First-principles data

Na2CdHfSe2Te2 in Fmm2 / PBEsol (remark: without LO-TO splitting) / highest optical phonon frequency at Γ: 226 cm⁻¹
BaPd2Ga in #166 / HSEsol / average volume per atom: 22.9 A^3/atom
SrCaPb2TeS3 in #6 / LDA / calculated energy band gap: 1.43 eV
Ti2Ag5Au in #65 / EAM (force field) / Debye temperature from elastic constants: 228.7 K
VMoGe4 in #65 / LAK / formation energy: -0.01 eV atom⁻¹
Rb2Cu2HfS4 in #21, ε_[001] = +1.5%, uniaxial / PET-MAD-S 1.6 (machine-learned potential) / lowest zone-centre optic mode frequency (negative when imaginary): 50.99 cm⁻¹
Ge2Si3C2 in #160, external pressure of 6 GPa / HSE06 / mean density of states in a window of roughly ±0.4 eV centred on EF: 0.117 states/eV per atom
CsRbS in R-3m / mBEEF (remark: doubtful) / reciprocal of the direction-averaged inverse hole effective mass: 3.208 m0